According to GGA-PBEsol, NbWAl (Imma, orthorhombic) has a lowest optical phonon frequency at Γ (imaginary shown as negative) of 79.22 cm^-1, an electron-phonon mass enhancement parameter λ of 0.478 and an electronic mean free path ℓ at 300 K of 3.853 nm.

According to r²SCAN, Mg5ZnO6 (P-4m2, tetragonal) (at 1.5 GPa) has a cell volume per atom of 14.2 Å3/atom.

According to r²SCAN, NbCu (P4/mmm) has a density of states N(E) averaged over approximately EF ± 0.2 eV of 0.839 states/eV per atom, an average band velocity magnitude at EF of 5.178 10⁵ m/s, a direction-averaged Drude plasma frequency of 7.453 eV, an ab-plane unscreened plasma frequency of 8.280 eV, a bare c-axis plasma frequency ωp,c of 5.434 eV and an orientation-averaged ρλ product of 5.904 10⁻¹⁶ Ω m².

At the r²SCAN level, BaSrMgAs2 (Cmc21, orthorhombic) shows an average electron effective mass of 0.36 mₑ.

According to BLYP, MgSc2Ga (Fm-3m) has a density of states N(E) averaged over approximately EF ± 0.2 eV of 0.780 states/eV per atom and an average band velocity magnitude at EF of 2.493 10⁵ m/s.

At the GGA-PBEsol level, D019 Fe3Ga (P63/mmc) (+1.6% uniaxial strain along [0001], other dimensions held) shows an avg. NN distance rNN of 2.470 Å, a shortest Fe–neighbor distance in the first coordination shell of 2.444 Å and a maximum first-shell Fe–neighbour separation r_max of 2.649 Å.

According to GGA-PBEsol, ordered Ta0.5Nb0.5PtPd4 (C2/m, monoclinic) has a cell volume per atom of 15.0 Å3/atom.

According to GGA-PBEsol, RbNa2CuO2 (Pnnm, orthorhombic) (remark: doubtful) has a directional harmonic mean hole mass ⟨1/mh*⟩⁻¹ of 4.545 mₑ.

According to GGA-PBEsol, ordered Cs1.5K0.5AuAs (Pm, monoclinic) has a ΔHf of -0.48 eV atom⁻¹.

At the GGA-PBEsol level, CuSb2 (Pnnm, orthorhombic) shows a cell volume per atom of 22.5 Å3/atom.

At the SOGGA level, VTe2 (P-6m2) (+2% biaxial strain in the (0001) plane) shows a computed VBM–CBM gap of 0.00 eV.

At the LDA level, Ti3MoGa2 (P4/mmm, tetragonal) shows a computed VBM–CBM gap of 0.00 eV.